Simulation summary

Q: What does DFT-r2SCAN give for interstitial hydrogen near the interface between amorphous HfO₂ and the underlying amorphous InGaZn₄O₇ (2.7 Å into the amorphous HfO2 from interface 1, bonded to 1 O at charge +1, bonded to 1 Ga + 1 Zn at charge -1) (remark: one site in one model; one charge is only metastable; the same calculation in HSE06 missed its lab check)?
A: The transition level above valence band of amorphous InGaZn4O7 (+1/0) is 4.64 eV.

Q: What does DFT-r2SCAN give for oxygen vacancy (V_O) close to the interface between amorphous Al₂O₃ and amorphous InGaZn₄O₇ (5.2 Å into the amorphous Al2O3 from interface 1, at a site bonded to 3 Al) (remark: one site in one model; one charge is only metastable; a nearby site is lower; a lower state of another sort isn't counted; includes a wider rearrangement of the stack; not converged with the cell's size; a lower structure may be missing; the same calculation in HSE06 missed its lab check)?
A: The transition level above valence band of amorphous InGaZn4O7 (+2/0) is 3.00 eV.